DFT results

anatase (TiO2), Cr dopant on a Ti site, net magnetization 1 μB (q = +1), 2 μB (q = 0) by r2SCAN (remark: such barriers missed their lab check, and real ones can be far lower) → Marcus capture barrier (electron capture at charge +1) 0.12 eV
4H-SiC, Mg dopant on a Si site adjacent to Si on the C site, quasi-cubic (k) C and Si sites, total magnetic moment 2 μ_B for q = +2 and 1 μ_B for q = +1, metastable configuration for q = +1 by r2SCAN (remark: one charge is never the lowest (negative U); it has rearranged away from the named sites; such barriers missed their lab check, and real ones can be far lower) → Marcus capture barrier (electron capture at charge +2) 0.29 eV, classical capture barrier from the configuration-coordinate curves (hole capture at charge +1) 1.19 eV, Marcus capture barrier (hole capture at charge +1) 1.28 eV